DFT results

Within DD-PBE0, H_i in a-In-Ga-Zn-O (In:Ga:Zn = 4:1:1) (site-averaged value) (remark: a learned potential made the glass; not checked against measurements; some of its traps are shallow in r2SCAN, and may ionise in a larger cell) is found to have a hydride-to-hydroxyl conversion energy at charge -1 with two electrons trapped beside the OH of -0.48 eV.

Within hybrid DFT (HSE06), F on O's site in amorphous In-Ga-Zn oxide (In:Ga:Zn = 5:1:6) (at an O site originally bonded to In at 2.03 Å, Zn at 2.05 Å, In at 2.09 Å, Zn at 2.44 Å) (remark: a learned potential made the glass; not checked against measurements; one site in one model; in a larger cell the conduction band may take its electrons) is found to have a (-/+) charge transition level below the CBM of -0.96 eV.

The reaction P (adatom) + Si (top layer) → P (top layer) + Si (adatom) (an adatom's exchange into the top layer) on 2×1 reconstruction of the clean Si(001) surface (lateral cell area of 2.36 nm²) was studied in HSE06-D3(BJ)//r²SCAN+rVV10 (remark: not checked against measurements; a bare dimer is flat rather than buckled in some state), where its reaction energy for forming the product at the most favourable site found equals -0.34 eV.

The reaction O-Si(nPr)(OMe)2* + H2O + H2O → O-Si(nPr)(OH)(OMe)* + MeOH + H2O (co-reactant's ligand exchange; following O-H* + Si(nPr)(OMe)3 → O-Si(nPr)(OMe)2* + MeOH; the grafted Si is bonded to one O of the surface) on α-cristobalite SiO$_2$(101) surface with a single-silanol density of 4.9 nm⁻² (lateral cell area of 1.63 nm²) was studied in ωB97M-V//r²SCAN+rVV10 (remark: not checked against measurements), where its energy of co-adsorbing both molecules ahead of reaction (negative when bound) equals -1.12 eV, its energy of reaction between isolated reactants and isolated products equals 0.09 eV, its reaction energy from separated reactants to separated products, best site found equals -0.02 eV, its product-complex energy relative to the separated reactants (products adsorbed, not yet desorbed) equals -0.93 eV and its combined desorption energy of both gas-phase products equals 1.02 eV.

Within r²SCAN-D4//ωB97X-D3(BJ), the gas-phase DEA reaction NiOCl + e⁻ → NiCl⁻ + O (remark: not checked against measurements; a ground state's spin is unsure) is found to have a thermodynamic threshold energy at 0 K of 2.63 eV.

The reaction O-H* + Ru(tmm)(CO)3 → O-Ru(CO)3(tmm·H)* (Ru(tmm)(CO)3 = tricarbonyl(trimethylenemethane)ruthenium) at a full inhibitor layer of acetylacetone (enol) (bound by Hacac + OH* → C5H7O2* + H2O; 3.0 per nm²) on hydroxylated ($\bar{1}$11) surface of monoclinic ZrO$_2$, with 4.5 bridging OH groups per nm² (10 Pa gas pressure, 1.33 nm² cell) was studied in transition-state theory on optB88-vdW//r²SCAN+rVV10 (remark: not checked against measurements; from a constrained structure, not a true saddle; with estimated vibrations), where its Arrhenius activation energy for reaction from the adsorbed state (250 °C) equals 3.42 eV, its log10 of the surface reaction rate constant relative to the adsorbed state, k in s⁻¹, T = 250 °C equals -19.7 and its decadic logarithm of the reaction probability per incident molecule at 250 °C equals -32.4.

An ordered monolayer of the sulfonic acid C8H18O3S (R-SO3H → RSO3* + H*, R = octyl, H* on a surface anion) on bare (001) surface of the monoclinic polymorph of HfO$_2$ (3.79 molecules/nm², 1 per cell) was studied in rev-vdW-DF2 (remark: this kind of calculation missed its lab check; such changes were mostly too negative), where its surface-dipole contribution to the work function change on coating (vacuum-level step, no band bending) equals -1.28 eV.

The etch step (*Ge)2GeF2 + HF(g) → (*Ge)GeF3 + *GeH (HF breaking the Ge-Ge back bond; once the site has reacted with 1 HF) on hydrogen-terminated germanium (111) with one Ge-H bond per top-layer atom (1.25 nm² slab model) was studied in r²SCAN+rVV10, where its ZPE correction to the activation energy from the adsorbed state equals -0.15 eV, its ΔE$_{ZPE}$ of the transition state vs. separated reactants equals -0.07 eV, its ΔZPE for reactant adsorption equals 0.08 eV and its ZPE correction to ΔE$_{rxn}$ (product relative to separated reactants) equals 0.01 eV.